Computed values

the aqueous cleavage of the Ge-Si bond of GeHF2-SiH3 (a cluster model of SiGe) by F⁻, 3 further explicit waters, etchant at 1 mol/L, associative path / PBE0-D3(BJ)/SMD//B3LYP-D4 (remark: this method missed its lab check; the change with temperature is unreliable; B3LYP-D4 and ωB97M-V disagree, so the saddle may be misplaced; ωB97M-V's barriers for Ge and SiGe are far above those from measured etch rates) / log₁₀(k$_{TST}$/s⁻¹) per bond (80 °C, [etchant] = 1 M) -10.7
zincblende GaSb / GGA-PBEsol (remark: the host's gap nearly or wholly closes in this functional) / Sb self-force constant (same in all directions) 9.0 eV/Å²
surface reaction SiF(CH$_3$)$_2$_ads → Si(CH$_3$)$_2$_ads + F_ads on single-crystal Mo(110) / rev-vdW-DF2 / breaking Si-F bond distance at the TS 2.38 Å / absolute value of the transition-state imaginary frequency, frozen slab 115 1/cm / net Bader charge of the adsorbate at the transition state -0.71 e / ΔZPE‡ (forward) -0.04 eV
O interstitial in 1:3:2 (In:Ga:Zn) amorphous In-Ga-Zn oxide, at a site where it rests at charge 0 as a peroxide ion, with O bonded to Ga at 1.88 Å, Zn at 2.08 Å, and O bonded to Ga at 1.84 Å, Fermi level at the conduction band minimum, against ½O2 / HISS (remark: a learned potential made the glass; not checked against measurements, and a related check on crystals missed; one site in one model) / formation energy in charge state 0 1.31 eV / formation energy in charge state -2 -2.15 eV
NH$_2$/H-terminated AlN(10-10) (one NH$_2$ on each surface Al, one H on each surface N), band of the bend of NH bonded to three Al (12 modes per cell), 0.9 nm² per periodic cell / GGA-PBEsol (remark: not checked against measurements) / integrated IR absorption intensity per cell, polarised along the surface normal 2.0 km/mol
amorphous In-Ga-Zn oxide (In:Ga:Zn = 2:1:3), O vacancy (charge +1; the missing O was bonded to 2 In, 1 Ga and 1 Zn; nearest metals In at 2.4 Å, In at 2.4 Å, Zn at 2.5 Å, Ga at 2.7 Å and Ga at 3.2 Å) / r²SCAN (remark: not checked against measurements; a learned potential made the glass; it may ionize in a larger cell; this form is never the stable one in HSE06) / In, Ga and H hyperfine-induced ESR width (SD of the full spectrum about its centre) 173.1 mT / rms width of the whole ESR spectrum from In, Ga and H hyperfine coupling with the dominant nucleus omitted 39.7 mT / spin delocalization (participation ratio, fraction of the ~160-atom cell) 0.065
beta-Ga2O3 (C2/m), C on O's site next to interstitial H, charge -1, at a 3-fold site of O, Cs symmetry, local vibrational mode: the 2nd highest of 4, a bend or wag of H across its bond to C / r²SCAN / Δω$_{harm}$ (¹²C→¹³C at defect C) -13.2 1/cm
single W atom on suspended 1H-MoS$_2$ monolayer with three S-column vacancies surrounding a single ring / HSE06+rVV10 on r²SCAN+rVV10 geometries (remark: the same calculation in r2SCAN+rVV10 missed its lab check; a lower state that displaces an atom of the sheet isn't counted) / E$_{ads}$ at the most favorable site, referenced to the isolated atom, positive for binding 7.11 eV / energy at the most stable site relative to an adatom on the pristine sheet -5.27 eV
aqueous cleavage of the Si-O bond of Si(OH)2-O in the ring Si(OH)2O(Si(OH)2O)3 (a cluster model of SiO2) by acid hydrolysis with H3O⁺, 3 added explicit waters, c(etchant) = 1 mol/L, associative path instead of the lowest path located / r²SCAN-D4/SMD//B3LYP-D4 (remark: this method missed its lab check; probably too high, as the hydronium must stay beside the bond) / activation free energy at 25 °C (largest rise from the reactants or any earlier minimum) 76.7 kJ/mol
Si(110) surface with its remaining dangling bonds terminated by H, reaction Si2H6(g) → Si2H5* + H* (dissociative adsorption) at two bonded surface atoms (bare Ge and bare Ge), in-plane supercell area 1.25 nm² / RPBE//r²SCAN+rVV10 (remark: r2SCAN+rVV10 missed its lab check on barriers) / energy barrier measured from the adsorbed state 0.71 eV / transition state energy with respect to the isolated reactants 0.95 eV / reverse activation barrier E$_a$(rev) 1.78 eV / overall energy barrier (largest rise from any state to a later one) 0.95 eV
gaseous HfBr2 / ωB97M-V//PBE0-D3(BJ) (remark: spin-contaminated) / spin multiplicity of the lowest-energy spin state 1
wurtzite ZnO, sulfur-lithium pair ($\mathrm{S_{O}}$–$\mathrm{Li_{i}}$), charge state +1 / r²SCAN / Bader charge of one Zn atom 3.3 Å from the defect center 1.21 e / q$_{Bader}$(Zn) averaged over 2 atoms 3.5 Å from the defect center 1.25 e / Bader charge of one O atom 4.0 Å from the defect center -1.27 e
zinc-blende GaAs (F-43m), N on As's site next to interstitial H, charge +1, C3v symmetry / HSE06 at r²SCAN's lattice / H–N bond length at the defect (64-site supercell, single k-point) 1.023 Å
argutite (GeO$_2$), nitrogen-on-oxygen substitution ($\mathrm{N_{O}}$), charge state -1, free-carrier scattering neglected, defect concentration 1 × 10²⁰ cm⁻³, directionally averaged / HSE06 (partly with r²SCAN force constants) + T-matrix and Boltzmann transport (remark: the same calculation in r2SCAN missed its lab check on dopants that give free carriers; the defect's scattering is probably a little low) / phonon thermal conductivity at room temperature with mean free paths limited to 20 nm by boundary scattering 14.7 W/(m·K) / phonon thermal conductivity at room temperature with mean free paths limited to 100 nm by boundary scattering 26.6 W/(m·K) / phonon thermal conductivity at room temperature with mean free paths limited to 1000 nm by boundary scattering 40.8 W/(m·K)
HBr adsorbed on Si(100)-(2×1), with one H on each dimer atom, coverage 0.85 per nm², intact / r²SCAN+rVV10 in VASP (remark: not checked against measurements) / E$_{ad}$ (negative values indicate attraction to the surface) -0.17 eV
the aqueous reaction H3PO4 + [Si(OH)3(OIn(OH)3)]⁻ → [P(O)(OH)2(OIn(OH)3)]⁻ + Si(OH)4, undissociated molecules at 1 mol/L in pure water, no explicit solvent / LC-ωPBE-D3(BJ)/SMD//B3LYP-D4 (remark: checked against only a few measurements) / Δ$_r$G(25 °C) -45.3 kJ/mol
gaseous Sn(NH2), name: amidotin / ωB97M-V//ωB97X-D3(BJ) (remark: not checked against measurements) / first vertical ionization energy 6.61 eV / IE_ad 6.58 eV / vertical electron affinity 0.33 eV / electron affinity (adiabatic) 0.52 eV / first VDE of the corresponding monoanion 0.73 eV
wurtzite AlN co-doped with Zn (25% of cation sites) and Hf (25% of cation sites), zero stress, one Al$_{24}$Zn$_{12}$Hf$_{12}$N$_{48}$ special quasirandom structure (SQS), single-domain / DFT-LDA (remark: the same calculation in r2SCAN+rVV10 missed its lab check) / d$_{33}$ 31.5 pm/V / d$_{31}$ -11.2 pm/V / d$_{15}$ -3.6 pm/V / thin-film piezoelectric coefficient d33,f along c, substrate-clamped 16.11 pm/V
the aqueous reaction H2SO4 + Ga(OH)2(NHGa(OH)2(H2O))(H2O) → S(O)2(OH)(OGa(OH)2(H2O)) + Ga(OH)2(NH2)(H2O), undissociated molecules at 1 mol/L in pure water, no explicit solvent / r²SCAN-D4/SMD//B3LYP-D4 (remark: checked against only a few measurements) / Δ$_r$G(25 °C) -62.7 kJ/mol
2H-WSe2 (P63/mmc), Rh on W's site, with the pure elements as reservoirs / HSE (remark: a hybrid suits this metal reservoir poorly; not checked against measurements) / ΔH$_f$ (E$_F$ = E$_{VBM}$ + E$_g$/2) 2.66 eV / energetically most favorable charge state, Fermi level halfway between VBM and CBM 0.00 e / formation energy at the VBM for charge state +1 2.17 eV / formation energy at the VBM for charge state 0 2.66 eV / formation energy at the VBM for charge state -1 3.44 eV / formation energy at the VBM for charge state -2 4.89 eV
Cu$_2$O(100) with bridging OH at an areal density of 5.6/nm², standing in for copper's native oxide, reaction OH* + BuPO3H2 → O2P(OH)Bu* + H2O (BuPO3H2 = butylphosphonic acid), 1.43 nm² supercell, gas pressure 10 Pa / transition-state theory on r²SCAN+rVV10 (remark: this method missed its lab check on sticking probabilities) / log10 of the site-normalized net reaction rate in s⁻¹ at 150 °C, with competing channels neglected 4.3 / log10 of the site-normalized net reaction rate in s⁻¹ at 250 °C, with competing channels neglected 4.3 / log10 of the site-normalized net reaction rate in s⁻¹ at 350 °C, with competing channels neglected 4.2 / log10 of the site-normalized net reaction rate in s⁻¹ at 450 °C, with competing channels neglected 4.1
substitutional W on the N site (W_N) in freestanding monolayer h-BN / rev-vdW-DF2 (remark: depends on the cell's size; a lower bound, as the guest's own compounds aren't counted; not checked against measurements) / formation energy at q = 0 under boron-rich conditions with body-centered cubic tungsten as the W source 8.80 eV / formation energy at q = 0 under nitrogen-rich conditions with body-centered cubic tungsten as the W source 11.35 eV
appearance of Br⁺ from gaseous ZrCl$_2$Br$_2$ under electron impact (co-products: ZrCl$_2$Br + 2 e⁻) / CCSD(T)//ωB97X-D3(BJ) (remark: not checked against measurements) / thermochemical onset at 0 K 15.87 eV
O interstitial in an W(110)-electroded amorphous HfO$_2$ stack, N = 8.8×10¹³ cm⁻², 2.2 Å from the electrode's outermost plane at interface 2 / HSE (remark: one site in one model; includes another atom's leaving its site; includes a wider rearrangement of the stack; another form of the defect shifts it differently; only its sign was checked against measurements) / shift of the metal/oxide barrier for electrons (positive toward higher effective work function) 0.13 eV
non-crystalline Si$_2$N$_2$O, one Ne atom, bottleneck of one cell, ring = 6 Si + 5 N + 1 O, d(bottleneck center–nearest atom) = 1.92 Å in the unperturbed host, guest–host d$_{min}$ = 2.19 Å for Ne···O / r²SCAN+rVV10 (remark: not checked against measurements; a learned potential made the glass) / activation energy for permeation, from the gas phase to the top of the easiest path through the glass 1.36 eV / bottleneck energy of the easiest diffusion path through the glass, relative to the most stable site 1.56 eV / zero-point contribution to the permeation barrier 0.04 eV
bare Cu(111) surface, reaction PhPO3H2 → C6H6O3P* + H* (by O-H scission; PhPO3H2 = phenylphosphonic acid), in-plane cell area 0.88 nm² / r²SCAN+rVV10 (remark: this method missed its lab check on barriers) / reaction barrier from the adsorbed state 0.50 eV / TS energy relative to separated reactants -0.93 eV
Au (Fm-3m), H trapped at a vacancy, vacancies in equilibrium, under 1 bar of H2, if no compound forms / r²SCAN (remark: not checked against measurements) / log10 of the hydrogen solubility (atoms per host atom) at 100 °C -15.7 / log10 of the hydrogen solubility (atoms per host atom) at 400 °C -9.8 / log10 of the hydrogen solubility (atoms per host atom) at 800 °C -7.0
amorphous gallium-zinc oxide (1:2 Ga:Zn), O atom (neighbours Zn at 1.93 Å (which has 3 O), Zn at 1.93 Å (4 O), Zn at 1.99 Å (4 O), Zn at 2.27 Å (4 O); 2.51 Å from the defect) at interstitial H (charge 0; as H on metal; nearest metals Zn at 1.7 Å, Zn at 1.9 Å, Ga at 2.9 Å, Zn at 3.6 Å and Ga at 3.7 Å) / HSE06 on r²SCAN geometries (remark: a learned potential made the glass; the structure isn't a minimum in HSE06; this form is never the stable one in HSE06) / local s spin magnetization inside the PAW sphere 0.005 electrons / p-projected spin density integrated over the atomic PAW sphere 0.128 electrons
Hf$_{0.5}$Zr$_{0.5}$O$_2$:Sn (Pca2₁, Sn on 6.25% of cation sites), (001) film, 0% biaxial strain, Hf$_{15}$Zr$_{15}$Sn$_2$O$_{64}$ SQS cell, single domain, axis 1 = long axis, axis 3 ∥ P (fluorite reference) / r²SCAN+rVV10 (remark: not checked against measurements) / piezoelectric tensor component e$_{33}$ -1.80 C/m2 / piezoelectric tensor component e$_{31}$ -2.19 C/m2 / piezoelectric tensor component e$_{32}$ -1.81 C/m2 / piezoelectric tensor component e$_{15}$ -0.34 C/m2 / piezoelectric tensor component e$_{24}$ 0.58 C/m2
Al(CH$_3$CH(CH$_2$)CH$_3$)2F on Al-terminated γ-TiAl(110) / r²SCAN+rVV10//rev-vdW-DF2 (remark: the same calculation in rev-vdW-DF2 missed its lab check on binding energies; the slab's lower magnetic state isn't used) / Gibbs free energy change on adsorption (harmonic) at 200 °C and 10 Pa -0.45 eV / Gibbs free energy change on adsorption (harmonic) at 300 °C and 10 Pa -0.15 eV / Gibbs free energy change on adsorption (harmonic) at 400 °C and 10 Pa 0.15 eV
(0001) surface of ruthenium carrying 6.0 Cl per nm² on the terrace, etch step *RuO3 + *Cl → RuO3Cl(g) (the Ru is an adatom, and takes Cl from the terrace), 1.01 nm² slab cell / r²SCAN+rVV10 (remark: not checked against measurements; a higher saddle may lie on the way; the open-shell product is less sure; the saddle may be that of another motion) / effective barrier including desorption, defined as the largest rise from any state to a later state 5.51 eV
Hf$_{0.25}$Zr$_{0.75}$O$_2$:Ge (Pca2₁, Ge on 6.25% of cation sites), fully relaxed at zero stress, one Zr$_{23}$Hf$_7$Ge$_2$O$_{64}$ special quasirandom structure, uniform switching path that exchanges the polar and spacer layers / GGA-PBEsol (remark: not checked against measurements; another path to the same state is lower) / activation barrier for ferroelectric switching 59.7 meV per formula unit